Simulation summary

formula & case & theory & remark & zero-phonon energy for hole capture at a centre of charge +1 [eV] & Franck–Condon shift for hole capture at charge +1 [eV] & mean phonon energy of the q → q + 1 hole-capture transition with q = +1 [meV] & Huang–Rhys factor S (lower bound, hole capture, q = +1) & free-to-bound emission peak (radiative hole capture, initial q = +1) [eV] & photoluminescence linewidth at 300 K for recombination of a valence-band hole with the defect in charge state +1 [eV] \\
\hline
anatase TiO2 & W_{Ti} & HSE06 & further charges may be stable & 3.48 & 0.76 & 94 & 8.1 & 2.72 & 0.65 \\